Computed values

## wurtzite GaN (P63mc), Ir on Ga's site, net spin 1 μB at charge +1 and 2 μB at charge 0
HISS results
remark: such values missed their lab check
spectral width of the emission at T = 0 K (e⁻ capture, initial q = +1): 0.44 eV

## ferroelectric orthorhombic HfO2, Ta-for-Hf substitution (Ta_Hf), spin state with total moment 1 μB for defect charge -4 and 0 μB for defect charge -5
HSE06 results
remark: an unsure charge correction; such values missed their lab check
emission linewidth at 0 K for hole capture by the -5 charge state: 0.45 eV

## β-N4Si3, Pd-for-Si substitution (Pd_Si), spin state with total moment 3 μB for defect charge -1 and 2 μB for defect charge -2
HISS results
remark: the spin is unsure; such values missed their lab check
spectral width of the emission at T = 0 K (e⁻ capture, initial q = -1): 0.49 eV
emission linewidth at 0 K for hole capture by the -2 charge state: 0.49 eV

## cubic diamond (C), Ge-vacancy complex (V_C–Ge_C), spin state with total moment 2 μB for defect charge 0 and 1 μB for defect charge -1
DD-r2SCAN results
remark: such values missed their lab check
spectral width of the emission at T = 0 K (e⁻ capture, initial q = 0): 0.19 eV
emission linewidth at 0 K for hole capture by the -1 charge state: 0.19 eV

## HfO4Zr (Pc), Cu-for-Hf substitution (Cu_Hf), spin state with total moment 3 μB for defect charge 0 and 2 μB for defect charge -1
DD-r2SCAN results
remark: the same atoms are lower as another defect; the spin is unsure; such values missed their lab check
spectral width of the emission at T = 0 K (e⁻ capture, initial q = 0): 0.49 eV

## 4H-CSi, vanadium-for-Si substitution, quasi-cubic Si site, spin moment 1 μB in charge state 0 and 2 μB in charge state -1
HSE06 results
remark: such values missed their lab check
spectral width of the emission at T = 0 K (e⁻ capture, initial q = 0): 0.43 eV
emission linewidth at 0 K for hole capture by the -1 charge state: 0.43 eV

## Si-I, Li-vacancy pair (Li_i–V_Si), spin state with total moment 2 μB for defect charge -1 and 1 μB for defect charge -2
DD-r2SCAN results
remark: the spin is unsure; such values missed their lab check
emission linewidth at 0 K for hole capture by the -2 charge state: 0.13 eV

## low quartz (O2Si), interstitial Au atom (Au_i), μ_tot(q = 0) = 1 μB, μ_tot(q = -1) = 0 μB, q = -1 in a metastable atomic configuration
r²SCAN results
remark: one charge is never the lowest (negative U); such values missed their lab check
spectral width of the emission at T = 0 K (e⁻ capture, initial q = 0): 0.64 eV
emission linewidth at 0 K for hole capture by the -1 charge state: 0.60 eV

## corundum (Al2O3), P-for-Al substitution (P_Al), spin state with total moment 1 μB for defect charge -1 and 0 μB for defect charge -2
DD-r2SCAN results
remark: such values missed their lab check
spectral width of the emission at T = 0 K (e⁻ capture, initial q = -1): 0.63 eV
emission linewidth at 0 K for hole capture by the -2 charge state: 0.61 eV

## zinc-blende SiGe (F-43m), Mn on Si's site, an ordered alloy, net spin 3 μB at charge 0 and 4 μB at charge -1
HISS results
remark: may be a broken-symmetry spin state; such values missed their lab check
emission linewidth at 0 K for hole capture by the -1 charge state: 0.07 eV

## beta-Ga2O3 (C2/m), vacancy of O, on the O site with 4 Ga neighbours at a mean 2.01 Å, net spin 0 μB at charge +2 and 1 μB at charge +1, in a metastable form at charge +1
r²SCAN results
remark: one charge is never the lowest (negative U); the host also self-traps holes; such values missed their lab check
emission linewidth at 0 K for hole capture by the +1 charge state: 0.51 eV

## monoclinic ZrO2 (P21/c), Os on Zr's site, net spin 3 μB at charge +1 and 2 μB at charge 0
HISS results
remark: the host also self-traps holes; such values missed their lab check
emission linewidth at 0 K for hole capture by the 0 charge state: 0.56 eV

## alpha-Ge, substitutional Mn (Mn_Ge), spin state with total moment 3 μB for defect charge 0 and 4 μB for defect charge -1
HSE06 results
remark: may be a broken-symmetry spin state; such values missed their lab check
spectral width of the emission at T = 0 K (e⁻ capture, initial q = 0): 0.06 eV
emission linewidth at 0 K for hole capture by the -1 charge state: 0.04 eV

## GaInO4Zn (P2/m), Pt-for-Ga substitution (Pt_Ga), ordered-cation model, N↑ − N↓ equivalent to 1 μB at q = 0 and 0 μB at q = -1
r²SCAN results
remark: such values missed their lab check
emission linewidth at 0 K for hole capture by the -1 charge state: 0.43 eV

## bixbyite In2O3, Be-for-In substitution (Be_In), In site in a shell of 6 O, mean radius 2.19 Å, charge states +1 and 0 with net moments of 2 μB and 1 μB respectively
DD-r2SCAN results
remark: the same atoms are lower as another defect; such values missed their lab check
spectral width of the emission at T = 0 K (e⁻ capture, initial q = +1): 0.49 eV